DFT results

Calculations on the (0001) surface of gamma-In2Se3 (P61) with r2SCAN+rVV10 (remark: perhaps lowered by a distortion) yield a surface energy σ of 0.4 J/m^2.

With r2SCAN, we obtain for an AlRu2Sc(101) slab (P4/mmm, no. 123) a surface energy σ of 2.1 J/m^2.

Calculations on a skutterudite CoSb3(301) slab (no spin) with r2SCAN+rVV10 (remark: may be polar) yield a surface energy σ of 1.2 J/m^2.

Calculations on a MgCu2SiTeS3(021) slab (Cm, no. 8) with r2SCAN yield a surface energy σ of 0.5 J/m^2.

Calculations on the (111) surface of cubic NiP2 (Pa-3) (no spin) with r2SCAN yield a surface energy σ of 1.4 J/m^2.

Calculations on a Ti2ZrSb(001) slab (P42/mmc, no. 131) with r2SCAN yield a surface energy σ of 1.5 J/m^2.

Calculations on a Sn5Rh3Ho2(041) slab (Cmc21, no. 36) with r2SCAN yield a surface energy σ of 1.1 J/m^2.

Calculations on an AlFe3Er2(11-23) slab (R-3m, no. 166) with r2SCAN yield a surface energy σ of 1.6 J/m^2.

Calculations on the (11-21) surface of Hf (P6/mmm) with r2SCAN yield a surface energy σ of 2.1 J/m^2.

With r2SCAN, we obtain for a CrSr3S5(11-20) slab (P63/mcm, no. 193) a surface energy σ of 0.6 J/m^2.

Calculations on a B-type Gd2Si2O7(01-1) slab with r2SCAN yield a surface energy σ of 1.2 J/m^2.

Calculations on the (001) surface of CsCdIn3 (I4mm) (another cut) with r2SCAN+rVV10 yield a surface energy σ of 0.6 J/m^2.